First-principles data

| Formula | Theory | Remark | Thermochemical threshold energy at 0 K [eV] |
|---|---|---|---|
| the gas-phase dissociative electron attachment e⁻ + W(O)H2 → WH2⁻ + O | PBE0-D3(BJ)//ωB97X-D3(BJ) | not checked against measurements | 6.62 |
| gas-phase ion-pair formation e⁻ + InMeI → InI⁺ + CH3⁻ + e⁻ | PBE0-D3(BJ)//ωB97X-D3(BJ) | not checked against measurements | 9.47 |
| electron-induced heterolysis AlCl(NH2) → AlCl⁺ + NH2⁻ in the gas phase | B2GP-PLYP-D3(BJ)//ωB97X-D3(BJ) | not checked against measurements | 10.98 |
| the gas-phase dissociative ionization e⁻ + RhBr(CO)2 → Rh(CO)2 + Br⁺ + 2 e⁻ | B2GP-PLYP-D3(BJ)//ωB97X-D3(BJ) | not checked against measurements | 14.85 |
| Cl⁻ production by DEA to gas-phase MgHCl with MgH as the neutral fragment | ωB97M-V//ωB97X-D3(BJ) | not checked against measurements | 1.36 |
| gas-phase dissociative electron attachment e⁻ + ZnEt(NEtMe) → Zn(NEtMe) + C2H5⁻ | PBE0-D3(BJ)//ωB97X-D3(BJ) | not checked against measurements | 3.27 |
| gas-phase electron-impact dissociative ionization e + CFI2 → CFI⁺ + I + 2e | r²SCAN-D4//ωB97X-D3(BJ) | not checked against measurements | 10.75 |
| gas-phase dissociative electron attachment e⁻ + ZnEt(nBu) → Zn(nBu) + C2H5⁻ | ωB97M-V//ωB97X-D3(BJ) | not checked against measurements | 3.10 |
| gas-phase dissociative ionization e⁻ + AsH(OMe) → AsH + OCH3⁺ (rearranged) + 2 e⁻ | B2GP-PLYP-D3(BJ)//ωB97X-D3(BJ) | not checked against measurements | 9.98 |
| the gas-phase dissociative electron attachment e⁻ + Pt(MeCp)Me → Pt(MeCp)⁻ (rearranged) + CH3 | PBE0-D3(BJ)//ωB97X-D3(BJ) | not checked against measurements; a ground state's spin is unsure | 1.39 |
| dipolar dissociation (DD) channel e⁻ + PdOBr → Br⁻ + [PdO]⁺ + e⁻ (gas phase) | r²SCAN-D4//ωB97X-D3(BJ) | not checked against measurements | 8.47 |
| gas-phase electron-impact dissociative ionization e + SiHBr2 → SiHBr⁺ + Br + 2e | B2GP-PLYP-D3(BJ)//ωB97X-D3(BJ) | not checked against measurements | 11.56 |